Crystal	Case	Functional	Remark	Quadrupole coupling C_Q of ¹⁷O [MHz]
reduced-density amorphous InGaZnO4 (ρ = 5.53 g cm⁻³)	O atom (bonded to 2 Ga and 1 Zn at 1.84 to 2.02 Å), defect-free, melt-quenched sample 7	HSE06 on r2SCAN geometries	such values missed their lab check; a learned potential made the glass	4.28